Computed values

Compound	System	Theory	Remark	Adsorption energy (negative if bound) [eV]
Zr(NMe2)4 adsorbed on β-Si3N4(0001) with 6.0 F and 6.0 NH per nm²	0.67 intact molecules per nm²	rev-vdW-DF2//r2SCAN+rVV10	not checked against measurements; at best metastable, as a reacted form is lower in r2SCAN+rVV10	-0.53
NF3 adsorbed on dehydrated a-SiO2 with strained, exposed Si sites and a free OH density of 1.4 nm⁻²	0.69 intact molecules per nm²	HSE06-D3//r2SCAN+rVV10	the same calculation in r2SCAN+rVV10 missed its lab check; one small patch, and a learned potential made the glass; the surface is metastable, as it has a lower form; at best metastable, as a reacted form is lower in r2SCAN+rVV10	-0.21